First-principles data

Q: What does HSE06 give for ordered Mg<sub>0.5</sub>Hg<sub>0.25</sub>Zn<sub>0.25</sub>Te in #156?
A: The computed E<sub>g</sub>^dir is 1.382 eV and the median photon energy of the optical transitions is 5.382 eV.